DFT results

Task: estimate the r2SCAN meta-GGA result for Co substituting for W at the tetragonal WSi$_2$(110)/Ti-terminated TiN(111) coincidence interface (substituting on the most compressed W site, one solute atom per 0.71 nm², matched at 4:9 surface cells, rotated by 0.2°, TiN strained by 1.2% and 0.4%) (remark: not checked against measurements; an idealized interface, with no sites tried inside the TiN).
Answer: solute segregation energy, referenced to a substitutional site in bulk WSi$_2$ (negative values favour segregation) -0.14 eV